DFT results

With DFT-r2SCAN, we obtain for the intermetallic Fe<sub>9</sub>PtPd<sub>2</sub>(0001) surface in P-3m1, trigonal (19.1 Å slab) an average DOS within approximately ±0.2 eV of the Fermi level of 0.987 states/eV per atom, an electron spin polarization in an energy window around E<sub>F</sub> of -76.13 % and a maximum atom-resolved spin moment of 3.089 μ_B.
With DFT-PBEsol, we obtain for the intermetallic Ti<sub>3</sub>Ga(111) surface in Pm-3m, cubic (13.7 Å slab) an average DOS within approximately ±0.2 eV of the Fermi level of 1.333 states/eV per atom.
With r²SCAN+D3(BJ), we obtain for the (11-20) surface of RhCu3Al6 in P3m1 (4.1 Å film) an average DOS within approximately ±0.2 eV of the Fermi level of 0.464 states/eV per atom.
Calculations on intermetallic MgYbGa<sub>4</sub> in P-6m2, hexagonal with DFT-r2SCAN (remark: doubtful) yield an average DOS within approximately ±0.2 eV of the Fermi level of 0.264 states/eV per atom.
Calculations on a 2D slab of niobium sulfide (Nb<sub>3</sub>S<sub>4</sub>) in P-3m1, trigonal (2L) with rVV10 yield an average DOS within approximately ±0.2 eV of the Fermi level of 0.312 states/eV per atom.
With DFT-r2SCAN, we obtain for a (100)-oriented surface of strontium rhodium cobalt arsenide (SrRhCoAs<sub>2</sub>) in I-4m2, tetragonal (3.9 Å slab) an average DOS within approximately ±0.2 eV of the Fermi level of 0.607 states/eV per atom, an electron spin polarization in an energy window around E<sub>F</sub> of -23.20 % and a maximum atom-resolved spin moment of 1.419 μ_B.
With DFT-PBEsol, we obtain for the (100) surface of SrMgZnGe2 in I-4m2 (4.4 Å film) an average DOS within approximately ±0.2 eV of the Fermi level of 0.389 states/eV per atom.
With DFT-PBEsol, we obtain for a (110)-oriented surface of cobalt aluminum silicide (Co<sub>3</sub>Al<sub>2</sub>Si) in P4/mmm, tetragonal (3.9 Å slab) an average DOS within approximately ±0.2 eV of the Fermi level of 1.077 states/eV per atom and a maximum atom-resolved spin moment of 0.725 μ_B.